Simulation summary

tetragonal Al3Cu4W (space group I4/mmm)
functional: r2SCAN
volume per atom: 13.1 Å³/atom